* CaMgAu in Pnma: DFT (r2SCAN) density 6.15 g cm⁻³, decomposition energy (negative if stable) -47 meV/atom, cohesive energy (E_coh) 3.09 eV atom⁻¹, total density of states (TDOS) at E_F 0.47 per eV per atom
* monoclinic Hf2NiS4 in Cm, monoclinic, temperature: 600, doping: 21: DFT (r2SCAN) two-signed thermopower at 600 K 0 μV/K
* cubic cadmium sulfide (CdS) in Pm-3n, cubic: DFT (r2SCAN) net magnetization 0.00 μ_B/atom
* tetragonal BiGaPd2Zr2 in P-4m2, tetragonal, temperature: 300: DFT (r2SCAN) r2SCAN-BTE phonon thermal conductivity at 300 K, maximised over all directions 8.79 W m-1 K-1, smallest principal value of the lattice thermal conductivity tensor at 300 K from the Boltzmann transport equation with r²SCAN 7.28 W m-1 K-1, lattice thermal conductivity anisotropy ratio κ_max/κ_min at 300 K (BTE, r2SCAN) 1.21, isotope-pure κ_ph at T = 300 K, averaged over directions (BTE, r2SCAN) 8.46 W m-1 K-1, mode-averaged phonon linewidth normalized by frequency at 300 K with the r2SCAN meta-GGA 0.6 %, MFP below which phonons contribute 50% of κ_lat at 300 K (r²SCAN, BTE) 71.7 nm
* rhombohedral As2Ba3O2Zn2 in R-3m, rhombohedral: r²SCAN with independent particles and r²SCAN's gap, where absorption reaches 1 per μm (remark: by direct transitions alone, 0.05 eV above the indirect gap) E(α = 1 μm⁻¹) 1.14 eV
* orthorhombic B4TiW in Immm, orthorhombic: DFT (r2SCAN) E_f -0.66 eV atom⁻¹
* tetragonal CuGaPdPt in P4/nmm, tetragonal: DFT-PBEsol E_f -0.45 eV atom⁻¹
* NaLaCd2O4 in P2/m: hybrid DFT (HSE06) calculated min. direct gap 3.40 eV, density 6.59 g cm⁻³
* Pd4Te3 in Pm-3m: DFT-PBEsol net magnetization 0.00 μ_B/atom
* trigonal LiNb2Se4 in P-3m1, trigonal: r²SCAN+D4 decomposition energy (negative if stable) 21 meV/atom, total density of states (TDOS) at E_F 0.48 per eV per atom
* orthorhombic LiSbYb in Pnma, orthorhombic: DFT (r2SCAN) atomic volume 23.7 Å^3/atom
* trigonal P2SrZn2 in P-3m1, trigonal: r²SCAN, of the electrons alone, at long wavelengths linear birefringence 0.092, index of refraction (n) 3.090
* tetragonal GaInSe4Zn in I-4, tetragonal: r²SCAN+rVV10 atomic volume 25.2 Å^3/atom
* tetragonal AuBi2LuO4 in P4/mmm, tetragonal: DFT (r2SCAN) density 10.78 g cm⁻³, decomposition energy (negative if stable) 55 meV/atom, cohesive energy (E_coh) 4.78 eV atom⁻¹
* Mg2SiO4 in Cmc21: hybrid DFT (HSE06) calculated min. direct gap 6.79 eV, density 3.86 g cm⁻³, decomposition energy (negative if stable) 210 meV/atom [observed: Mg2SiO4 (forsterite, Pnma): band gap 8.7 eV (300 K, normal-incidence specular reflectance); Mg2SiO4 (phase not stated): density 3.21 g/cm³ (orthorhombic)]
* tetragonal As2Pd2Sr in I4/mmm, tetragonal: DFT (r2SCAN) E_f -0.84 eV atom⁻¹
* Na3HSe2 in R3c: hybrid DFT (HSE06) calculated min. direct gap 2.87 eV
* hexagonal RhSbTh in P6_3mc, hexagonal: DFT (r2SCAN) density 10.62 g cm⁻³, decomposition energy (negative if stable) 86 meV/atom, cohesive energy (E_coh) 5.71 eV atom⁻¹, total density of states (TDOS) at E_F 0.18 per eV per atom
* tetragonal Ga2Sn2Sr in I4/mmm, tetragonal: DFT (r2SCAN) atomic volume 26.7 Å^3/atom
* BaMgBiAs in I4/mmm: r²SCAN+rVV10 minimum plasma energy over polarizations 0.10 eV, solar absorptance of a flat surface 52 %, localized surface plasmon resonance quality factor −ε_1/ε_2 at 555 nm 0.00, reflectivity at 555 nm 20 %, visible light transmittance of a film 10 nm thick 68 %, absolute reflectance anisotropy between polarizations at 555 nm 15 points
* rhombohedral COY2 in R-3m, rhombohedral: hybrid DFT (HSE06) calculated band gap 0.37 eV
* rhombohedral IrTe in R-3m, rhombohedral: DFT (r2SCAN) net magnetization 0.00 μ_B/atom
* LiYZnPo3 in Cmc21: hybrid DFT (HSE06) calculated min. direct gap 1.43 eV
* SnVS2 in P-6m2: r²SCAN+rVV10 highest magnetic moment on any atom 0.74 μB, saturation magnetization 0.00 T, spin polarization ratio at the Fermi energy (absolute value) 0.0 %, energy gain of the FM state over the most stable alternative spin configuration -11 meV per magnetic atom